Calculated properties

intermediate, acid hydrolysis of In-As in In(OH)2(H2O)-AsH2 by H3O⁺ (aq), InAs cluster model, no further explicit waters, etchant at 1 mol/L, hydrolysis; at this point: with the bond whole and no new group other than water on the metal / ωB97M-V/SMD//B3LYP-D4 / WBI of the In–As bond to the leaving group: 0.62 / partial charge on the central In from IAO population analysis: 1.49 e / IAO atomic charge on the departing As atom: 0.34 e